DFT results

Task: estimate the HSE06 on r²SCAN+rVV10 geometries result for P42/nmc Hf0.5Zr0.5O2 containing 6.25 cation% Gd, 3.12 cation% Ce and compensating vacancies on 1.56% of O sites (fully relaxed, single Zr15Hf14Gd2CeO63 SQS) (remark: not checked against measurements; 4f levels left out).
Answer: highest occupied state relative to that of the ferroelectric Pca2_1 phase (anion alignment) -0.08 eV and ΔE_CBM vs polar Pca21 phase (anion alignment) 0.29 eV

Q: What does PBEsol give for a freestanding [100]-oriented nanowire, 0.48 nm in diameter, of Co (cobalt) (space group Fm-3m, #225) (6 atoms per period)?
A: The broken-bond fraction of the ideal bulk-truncated structure (bulk bonds ≤ 2.94 Å) is 50 % and the share of atoms with fewer nearest neighbours than in the bulk (ideal cut) is 100 %.

Task: estimate the ωB97X-D3(BJ) result for the gas-phase silylation WH2Cp2 + SiH4 → WH2(SiH3)Cp + CpH.
Answer: standard entropy of activation at 298 K (p° = 1 bar) on the triplet surface with respect to infinitely separated reactants -109.6 J/(mol K) and change in zero-point energy on going from the free reactants to the triplet transition state -8.2 kJ/mol

Q: What does PBEsol give for yttrium-doped zinc blende Al0.83Sc0.17N, 16.7 at.% on the cation sublattice (fully relaxed, single Al32Sc8Y8N48 SQS) (remark: not checked against measurements)?
A: The lattice constant a is 4.594 Å.

Q: What does PBE0-D3(BJ) give for gaseous SnMe3?
A: The μ is 0.38 D, the energy of the highest-lying occupied molecular orbital is -5.30 eV, the theoretical frontier orbital energy gap is 2.93 eV, the zero-point correction is 280.2 kJ/mol, the standard absolute molar entropy, 298 K is 373 J/(mol K) and the harmonic wavenumber of the strongest infrared band is 776 1/cm.

Task: estimate the rev-vdW-DF2 result for one Na atom on defect-free freestanding single-layer 1H-TaS2 (transition state for permeation through the layer).
Answer: deformation energy of the sheet 5.80 eV

Task: estimate the PBEsol ΔSCF on HSE06 geometries result for a Si atom (bonded to 4 O at 1.60 to 1.63 Å; 6.1 Å into the amorphous SiO2 from the interface) in a stack of amorphous SiO2 film on a β-Ga2O3(-201) substrate (remark: atoms' shifts narrowly missed their lab check; one small model of the interface; the frozen core made Si's shifts 12% too large in test molecules).
Answer: silicon 2p binding energy minus its average over the interior of the amorphous SiO2 layer -0.05 eV, initial-state (IS) term of the Si 2p core-level shift (CLS) with the mean line inside the amorphous SiO2 taken as zero -0.02 eV and final-state term of ΔEB(Si 2p) relative to the mean line inside the a-SiO2 -0.03 eV

Q: What does PBEsol ΔSCF on r²SCAN+rVV10 geometries give for a Zr atom (in Cl2Zr; bonded to 2 Cl, and to 3 Si of the surface) of reacted ZrCl4 (split into Cl2Zr (on Si) and 2 × Cl (on Si)) on bare Si(100), with buckled dimers (p(2×2)) (coverage 0.85 per nm²) (remark: its lab check passed, but had no case like this; its calibration, in a metal, may not carry over; other products may be lower; less sure, as electrons probably drifted into a level that the hole pulls down; less sure for a transition metal in a compound)?
A: The Zr 3d5/2 XPS peak position on a binding-energy scale zeroed at the adsorbate-free surface's vacuum level and calibrated with one measured line is 185.38 eV.